crystal  case  functional  remark  result
amorphous 5:1:3 indium-gallium-zinc oxide  In atom (with a share of the trapped electrons; neighbours O at 2.12, 2.21, 2.22, 2.23 and 2.23 Å; nearest metal Zn at 2.91 Å; 2.06 Å from the defect) at an O vacancy (charge 0; the missing O was bonded to 2 In and 1 Zn; nearest metals In at 1.4 Å, In at 2.1 Å, Zn at 2.2 Å, In at 3.2 Å and Zn at 3.3 Å)  r2SCAN  such values missed their lab check, which had only other elements; a learned potential made the glass; the sign means little, as η is near 1  nuclear quadrupole interaction constant C_Q(¹¹⁵In) 88 MHz; asymmetry parameter η of the electric field gradient tensor 0.95
InGaZnO4 (amorphous, low density, 5.24 g/cm³)  In atom (bonded to 5 O; 3.72 Å from the defect) at an O vacancy (charge 0; the missing O was bonded to 1 In, 1 Ga and 1 Zn; nearest metals In at 1.4 Å, Ga at 1.4 Å, Zn at 2.6 Å, Zn at 3.4 Å and Zn at 3.5 Å)  HSE06 on r2SCAN geometries  such values missed their lab check, which had only other elements; a learned potential made the glass  nuclear quadrupole interaction constant C_Q(¹¹⁵In) 211 MHz
non-crystalline In-Zn oxide of metal composition In:Zn = 1:1  In atom (bonded to 6 O; 3.42 Å from the defect) at an O vacancy (charge 0; the missing O was bonded to 2 In and 1 Zn; nearest metals Zn at 1.7 Å, In at 1.7 Å, In at 2.1 Å, In at 3.2 Å and In at 3.4 Å)  HSE06 on r2SCAN geometries  such values missed their lab check, which had only other elements; a learned potential made the glass  nuclear quadrupole interaction constant C_Q(¹¹⁵In) 187 MHz
amorphous In-Ga-Zn oxide (In:Ga:Zn = 4:2:3)  In atom (bonded to 6 O at 2.09 to 2.25 Å) (the lower in coupling of 2 such), defect-free, quenched sample 2  r2SCAN  such values missed their lab check, which had only other elements; a learned potential made the glass  nuclear quadrupole interaction constant C_Q(¹¹⁵In) 86 MHz; asymmetry parameter η of the electric field gradient tensor 0.85
amorphous 2:2:1 indium-gallium-zinc oxide  In atom (bonded to 6 O; 3.01 Å from the defect) at interstitial H (charge -1; as H on metal; nearest metals Ga at 1.7 Å, Zn at 1.7 Å, In at 3.0 Å, Ga at 3.0 Å and In at 3.2 Å)  r2SCAN  such values missed their lab check, which had only other elements; a learned potential made the glass; usually not the lowest form at this charge; includes a lasting rearrangement of the glass  nuclear quadrupole interaction constant C_Q(¹¹⁵In) -211 MHz; asymmetry parameter η of the electric field gradient tensor 0.40
amorphous 3:1:1 indium-gallium-zinc oxide  In atom (bonded to 5 O at 2.05 to 2.27 Å), defect-free quenched configuration #1  r2SCAN with semicore states  such values missed their lab check, which had only other elements; a learned potential made the glass  nuclear quadrupole interaction constant C_Q(¹¹⁵In) 368 MHz
amorphous 4:1:1 indium-gallium-zinc oxide  In atom (bonded to 5 O; 3.53 Å from the defect) at an O vacancy holding one H (charge +1; as H on metal; the missing O was bonded to 2 In and 1 Ga; nearest metals In at 2.0 Å, In at 2.2 Å, Ga at 2.9 Å, In at 3.3 Å and In at 3.9 Å)  LAK on r2SCAN geometries  such values missed their lab check, which had only other elements; a learned potential made the glass; includes a lasting rearrangement of the glass  nuclear quadrupole interaction constant C_Q(¹¹⁵In) 251 MHz
In2O3 with an amorphous structure  In atom (bonded to 6 O; 3.20 Å from the defect) at interstitial H (charge +1; as a hydroxyl; nearest metals In at 2.6 Å, In at 2.6 Å, In at 2.9 Å, In at 3.0 Å and In at 3.2 Å)  r2SCAN  such values missed their lab check, which had only other elements; a learned potential made the glass  nuclear quadrupole interaction constant C_Q(¹¹⁵In) 109 MHz; asymmetry parameter η of the electric field gradient tensor 0.29
amorphous 2:1:1 indium-gallium-zinc oxide  In atom (with a share of the trapped electrons; neighbours O at 2.08, 2.23, 2.24 and 2.28 Å; nearest metal In at 2.78 Å; 2.01 Å from the defect) at an O vacancy holding one H (charge -1; as H on metal; the missing O was bonded to 3 In and 1 Zn; nearest metals In at 2.0 Å, In at 2.1 Å, Zn at 2.3 Å, In at 2.5 Å and Zn at 3.3 Å)  LAK on r2SCAN geometries  such values missed their lab check, which had only other elements; a learned potential made the glass; it may ionize in a larger cell; metals trap two of the electrons, and in HSE06 such forms are almost never as stable as charge +1; includes a lasting rearrangement of the glass  nuclear quadrupole interaction constant C_Q(¹¹⁵In) 231 MHz; asymmetry parameter η of the electric field gradient tensor 0.79
amorphous 10:1:1 indium-gallium-zinc oxide  In atom (bonded to 5 O at 2.03 to 2.23 Å), defect-free quenched configuration #4  r2SCAN with semicore states  such values missed their lab check, which had only other elements; a learned potential made the glass  nuclear quadrupole interaction constant C_Q(¹¹⁵In) 85 MHz
amorphous 3:1:2 indium-gallium-zinc oxide  In atom (bonded to 6 O at 2.08 to 2.56 Å), defect-free quenched configuration #4  r2SCAN  such values missed their lab check, which had only other elements; a learned potential made the glass  nuclear quadrupole interaction constant C_Q(¹¹⁵In) -198 MHz; asymmetry parameter η of the electric field gradient tensor 0.31
amorphous In-Ga oxide (In:Ga = 1:1)  In atom (bonded to 5 O at 2.06 to 2.30 Å), defect-free, quenched sample 2  r2SCAN  such values missed their lab check, which had only other elements; a learned potential made the glass  nuclear quadrupole interaction constant C_Q(¹¹⁵In) -308 MHz; asymmetry parameter η of the electric field gradient tensor 0.69